## tetragonal RuAl₂ (space group I4/mmm), (100) surface, 12.5-Å-thick slab
RPBE results
remark: doubtful: it includes the strain energy of another functional's geometry
surface energy: 2.43 J/m2

## Hf3TiCN3 (space group P4mm), (110) surface, 11.3 Å film
GGA-PBE results
mean distance to the nearest neighbour: 2.170 Å
distance between the film's outermost nuclei: 9.246 Å
shortest distance between two atoms: 2.094 Å

## trigonal WTiN₂ (space group P-3m1), (10-10) surface, 9.9-Å-thick slab
SevenNet-l3i5 (machine-learned potential) results
surface energy: 1.01 J/m2

## tetragonal Si₃CGe₂ (space group I-4m2), (100) surface, 7.3 Å film with H-terminated surfaces
GGA-PBE results
calculated band gap: 0.50 eV

## orthorhombic Zr₂Ti₂NbN₅ (space group Immm), (010) surface, 8.8-Å-thick slab
r2SCAN meta-GGA results
remark: doubtful: it includes the strain energy of another functional's geometry
surface energy: 1.37 J/m2

## monoclinic W₂Mo₂S₅Se₃ (space group Cm), 2D form, 1 layer thick
HSE06@PBE results
remark: doubtful
electron affinity: 3.28 eV

## monoclinic ScYO₃ (space group C2/m)
GGA-PBEsol results
energy of formation: -3.59 eV/atom

## orthorhombic HfVO₄ (space group Cmmm)
GGA-PBEsol results
remark: doubtful
density of states within about 0.4 eV of the Fermi level: 0.436 states/eV per atom
spin polarisation near the Fermi level: 98.89 %